Simulation summary

At the r2SCAN + spin-orbit coupling level, SrMg2As2O8 (P-1, triclinic) shows a SOC-induced valence-band spin splitting of 0.00 meV, a linear spin-splitting coefficient for holes of 0.00 eV Å, a spin splitting of the conduction band of 0.00 meV and a spin-splitting parameter α of the conduction band of 0.00 eV Å.
According to r2SCAN + spin-orbit coupling, RbBr·H2O (Pmma, orthorhombic) has a SOC-induced valence-band spin splitting of 0.00 meV, a linear spin-splitting coefficient for holes of 0.00 eV Å, a spin splitting of the conduction band of 0.00 meV and a spin-splitting parameter α of the conduction band of 0.00 eV Å.
According to r2SCAN + spin-orbit coupling, HgBeTe2 (Pmc21) has a SOC-induced valence-band spin splitting of 0.00 meV, a linear spin-splitting coefficient for holes of 0.33 eV Å and a spin splitting of the conduction band of 6 meV.
According to r2SCAN + spin-orbit coupling, KB3N2H12 (Cmcm, orthorhombic) has a SOC-induced valence-band spin splitting of 0.00 meV, a linear spin-splitting coefficient for holes of 0.00 eV Å, a spin splitting of the conduction band of 0.00 meV and a spin-splitting parameter α of the conduction band of 0.00 eV Å.